Calculated properties

We ran PBE0-D3(BJ)//ωB97X-D3(BJ) on the gas-phase dissociation YCl2(OtBu) → YCl(OtBu) + Cl (remark: not checked against measurements) and found that its bond dissociation energy D_0 is 5.20 eV.